Cs<sub>2</sub>SnBrI<sub>3</sub>(100) in Immm, orthorhombic, 14.4 Å thick film
functional: r2SCAN+D3(BJ)
calculated electronic band gap: 1.45 eV

Cr<sub>2</sub>RhN(11-20) in R3m, rhombohedral, 8.0 Å thick film
functional: PBEsol
calculated electronic band gap: 0.00 eV

PdAu<sub>2</sub>Zn<sub>6</sub> in C2/m, monoclinic
functional: r2SCAN
calculated electronic band gap: 0.00 eV

Hf2Si in I4/mcm, (100) surface, 9.8 Å film
functional: PBEsol
calculated electronic band gap: 0.00 eV